O vacancy with 2 of its neighboring O swapped for 2 N, near the a-HfO2/a-In2O3 interface, distance from interface 1 into the amorphous In2O3: 2.4 Å / TASK (remark: one site in one model; shallow levels aren't counted; a nearby site is lower; a lower state of another sort isn't counted; includes a wider rearrangement of the stack) / preferred charge state for a Fermi level at the valence band top of amorphous In2O3 4 e / equilibrium defect charge in the n-type limit, EF = EC of amorphous In2O3 0.00 e